Calculated properties

Compound  Case  Method  Remark  Reaction energy from total electronic energies [eV]  Gibbs reaction energy at 200 °C, all gases at 1 bar each [eV]  Gibbs reaction energy at 300 °C, all gases at 1 bar each [eV]  Gibbs reaction energy at 400 °C, all gases at 1 bar each [eV]
reaction Rh(hfac)(CO)2(g) + 7/4 O3(g) → Rh(s) + 5/4 CF4(g) + 23/4 CO(g) + 7/4 O2(g) + HF(g)  hfac: hexafluoroacetylacetonate  rev-vdW-DF2  this method missed its lab check, putting depositions too far uphill  -1.67  -7.21  -8.28  -9.32